cadmium zinc telluride Cd3Zn4Te7 (R3m), neutral vacancy on the tellurium sublattice (site 6 of 7), supercell size: 42 atoms, reference: pure elements by r2SCAN+SOC (remark: doubtful: it includes the strain energy of another functional's geometry) → E_form 2.64 eV
MgSc2Mn (P4/mmm), neutral Sc-on-Mg antisite, 32-atom cell by PBEsol → mean outward relaxation of the nearest neighbours around the defect 0.007 Å, largest displacement of a host atom 0.076 Å
ScCoFeSi2 (I-4m2) by r2SCAN → unit cell dimension a 3.812 Å, unit-cell parameter c 9.328 Å
Y8S7 (I4/mmm), neutral Y vacancy (site 3 of 3), 30-atom cell, S-rich by HSE06 (remark: doubtful: it includes the strain energy of another functional's geometry) → E_form -2.52 eV
LaAuPb intermetallic (Cmc2_1), strontium substitutional on lanthanum, 1 of 8 replaced by r2SCAN+rVV10 (remark: doubtful: it includes the strain energy of another functional's geometry) → substitutional energy 0.44 eV
CaYPd4In2 (P-6m2), Ba substituting for Ca, 1 in 4 by SOGGA (remark: doubtful: it includes the strain energy of another functional's geometry) → substitutional energy 0.72 eV
scandium hafnium phosphide ScHfP2 (I4_1/amd), (110)-oriented surface, film thickness 9.2 Å by r2SCAN+SOC → electronic density of states near the Fermi level (within about 0.2 eV) 0.329 states/eV per atom
Sc3SiSe2 (C2/c), (010)-oriented surface, film thickness 17.2 Å by PBEsol → γ_surf 1.57 J m⁻²
Sn2S3Se (Cm), freestanding sheet, 1 layer thick by rev-vdW-DF2 → enthalpy of formation -0.39 eV per atom
rhombohedral Bi (R-3m) by AM05 (remark: doubtful) → electronic density of states near the Fermi level (within about 0.4 eV) 0.196 states/eV per atom
cobalt cadmium silicide Co2CdSi (Cmmm) by SevenNet-0 (machine-learned potential) → V/N 13.0 A^3/atom
TiAuAl intermetallic (I4mm), (110)-oriented surface, film thickness 10.4 Å by PET-MAD-S 1.6 (machine-learned potential) → γ_surf 1.51 J m⁻²
MgGa intermetallic (Cmcm) by PBEsol → electronic density of states near the Fermi level (within about 0.2 eV) 0.310 states/eV per atom, mean carrier speed at the Fermi energy 9.941 10⁵ m/s
rubidium gadolinium oxide RbGdO2 (R-3m), (11-20)-oriented surface, film thickness 7.0 Å by CHGNet 0.3.0 (machine-learned potential) → γ_surf 0.59 J m⁻²
MnPtSe4 (C2/m), sheet, 1 layer by PBEsol+DMFT (remark: not the ground state) → largest long-lived d-shell local moment in the paramagnetic state 3.397 μ_B, largest equal-time local magnetic moment of any d shell 3.603 μ_B
HgZnS2, (11-20) film, about 8 Å thick (on the ordered crystal's own axes), with Te for the outermost S by HSEsol → computed VBM–CBM gap 2.31 eV
Sr2Pt2In intermetallic (C2/c), (100)-oriented surface, film thickness 19.9 Å by r2SCAN+D3(BJ)-ATM → electronic density of states near the Fermi level (within about 0.2 eV) 0.443 states/eV per atom
La6Sb2AsTe3 (P-1) by HSEsol → electronic density of states near the Fermi level (within about 0.4 eV) 0.348 states/eV per atom
RbSrCl2Br (P4/mbm) by HSE06 → V/N 36.1 A^3/atom
Heusler NbRu2Al, lithium substitutional on aluminum, 1 of 8 replaced by BEEF-vdW → electronic density of states near the Fermi level (within about 0.4 eV) 0.376 states/eV per atom
MgPtIn intermetallic (F-43m), (110)-oriented surface, film thickness 11.1 Å by r2SCAN+SOC → computed VBM–CBM gap 0.00 eV
CsMnO6At (P312), neutral vacancy on the oxygen sublattice, 27-atom supercell by r2SCAN → cell spin magnetic moment 6.998 μ_B, largest atomic spin magnetic moment 2.728 μ_B
Y3PdIn5 intermetallic (P-62m) by MACE-MPA-0 (machine-learned potential) → enthalpy of formation -0.58 eV per atom
SnGeSi14 (I-4m2), neutral vacancy on the silicon sublattice (next to 4 Si), supercell size: 32 atoms, reference: pure elements by PBEsol → E_form 3.19 eV